DFT results

crystal  system  functional  remark  result
monoclinic (P21/c) HfO2 with La on 6.25% of the cation sites and compensating vacancies on 1.56% of the O sites  clamped to the polar phase's (001) plane at -2% biaxial strain, in its own lowest orientation, one quasi-random Hf30La2O63 cell  r2SCAN  not checked against measurements  relative energy with respect to the ferroelectric Pca2_1 film -22.2 meV per formula unit
unsupported (011) nanosheet comprising 8 cationic layers of m-Hf0.5Zr0.5O2 (P21/c)  Hf and Zr in alternate planes, with 3 HF taken up on each face per 38 Å² cell  one-shot HSE06 on r²SCAN+rVV10 orbitals and geometries  not checked against measurements; sensitive to the arrangement of H  change in ionization potential relative to the bare film (from the bulk VBM, averaged over both surfaces) 1.53 eV